Calculated properties

With r²SCAN+rVV10, we obtain for the reaction Co(CO)3(NO) → Co(CO)2(NO)* + CO* at a full inhibitor layer of butanethiol (bound by BuSH → C4H9S* + ½ H2; 6.1 per nm²), less one molecule per cell, on clean Cu(111) surface (1.48 nm² periodic slab model) (remark: the inhibitors move aside, over an unknown barrier) a reacting Co-C distance at the transition state of 2.36 Å and a reacting C-Cu distance at the transition state of 1.87 Å.
With transition-state theory on ωB97M-V//r²SCAN+rVV10, we obtain for the reaction Ru(tmm)(CO)3 → Ru(tmm)(CO)2* + CO (Ru(tmm)(CO)3 = tricarbonyl(trimethylenemethane)ruthenium) at a full inhibitor layer of phenylphosphonic acid (bound by PhPO3H2 + OH* → PC6H6O3* + H2O; 3.4 per nm²) on non-crystalline SiO2 with 4.1 surface OH groups per square nanometer (1.45 nm² surface unit cell, gas-phase pressure of 10 Pa) (remark: not checked against measurements; from a constrained structure, not a true saddle; one patch of a glass that a learned potential made; the slab has a lower form; with estimated vibrations) a log10 of the rate constant of the reaction from the adsorbed state in s⁻¹ (250 °C) of -43.2.